r²SCAN gives Zn15Mg2Sr2 in R-3m, no. 166 (remark: metallic, and in good metals electrons carry most of the heat) a bulk over shear modulus of 1.61, a longitudinal sound speed of 4.44 km/s, a transverse sound speed of 2.59 km/s, a mean sound speed of 2.87 km/s, a Debye temperature of 331 K and a minimum lattice thermal conductivity of 0.80 W/(m K).
r2SCAN+rVV10 gives Sb-121 Mossbauer data on SiSb2 in Pbam, no. 55 a mean isomer shift against InSb of -1.80 mm/s.
r²SCAN predicts that Nb2Ca2O7 in Cmc21, no. 36 has a mean Bader basin volume (Ca) of 12.3 Å³, a mean Bader basin volume (Nb) of 9.1 Å³ and a mean Bader basin volume (O) of 14.3 Å³.
r²SCAN predicts that In3MoZr4 in P4/mmm, no. 123 has a unscreened plasma energy of free electrons of 3.06 eV, a least unscreened plasma energy over polarisations of 1.29 eV, a lowest plasmon of 13.97 eV, a sunlight absorbed by an opaque piece of 44 %, a daylight through a 10 nm film of 20 % and a width of hyperbolic range of 0.00 eV.
r2SCAN+rVV10 predicts that ordered In3.5Ga0.5Bi in C2/c, no. 15 has a quadrupole coupling size (Bi) of 147 MHz and a highest NQR line (Bi) of 23.0 MHz.
r2SCAN + spin-orbit coupling predicts that Ti2La2O7 in C2/m, no. 12 has a valence spin splitting of 0.00 meV, a valence spin splitting coefficient α of 0.00 eV Å, a conduction spin splitting of 0.00 meV and a conduction spin splitting coefficient α of 0.00 eV Å.
r²SCAN predicts that Ga3Ag2Mg4 in C2/m, no. 12 has a wavelength (dip in reflectance) of 700 nm and a reflectance (dip in reflectance) of 75 %.
r2SCAN shifted to the HSE06 gap + spin-orbit coupling gives Na2U2O7 in C2/m a refractive index at long wavelengths of 1.95, an electronic permittivity of 3.81, a refractive index at 589 nm of 2.01, a birefringence at long wavelengths of 0.061, a birefringence at 589 nm of 0.043 and a Abbe number of 21.
r2SCAN+U shifted to the HSE06 gap gives Na2CoAsO7C in P21/m, no. 11 a refractive index at 589 nm (along b) of 1.73, a refractive index at 589 nm (at 13° from a) of 1.73 and a refractive index at 589 nm (at 10° from c) of 1.86.
r2SCAN+U predicts that ZnNiGe2O6 in C2/c has a hole mass (along c) of 2.5 m_e, a hole mass (along b) of 6.2 m_e and a hole mass (normal to the bc plane) of 41 m_e.
r²SCAN predicts that RuZrHf in I4mm, no. 107 has a formation energy of -0.47 eV/atom.
r²SCAN predicts that Ag5PdLa6 in Cmmm, no. 65 has a formation energy of -0.34 eV/atom.
r2SCAN+rVV10 shifted to the HSE06 gap gives KTcCl5 in P-1 a refractive index at long wavelengths of 2.05, an electronic permittivity of 4.21, a refractive index at 589 nm of 2.18, a birefringence at long wavelengths of 0.051, a birefringence at 589 nm of 0.050 and an onset of direct absorption at 1 per μm of 2.92 eV.
r2SCAN+rVV10 predicts that RhI2Br in C2/m, no. 12 has an electron mass within layers of 1.2 m_e, an electron density of states mass of 1.7 m_e, an effective density of conduction states at 300 K of 5.3e+19 per cm³, a distance to the next conduction band of 0.19 eV, a hole mass of 2.3 m_e and a hole mass within layers of 2.2 m_e.
r2SCAN+U+rVV10 shifted to the HSE06 gap gives K2MoBr5Cl in C2 a refractive index at long wavelengths of 2.07, an electronic permittivity of 4.30, a refractive index at 589 nm of 2.07, a birefringence at long wavelengths of 0.200, a birefringence at 589 nm of 0.155 and an onset of direct absorption at 1 per μm of 1.38 eV.
r²SCAN gives Nb9Mo in P21/m a states at the Fermi level per eV per atom of its element (Nb 4d) of 1.12 and a states at the Fermi level per eV per atom of its element (Mo 4d) of 0.75.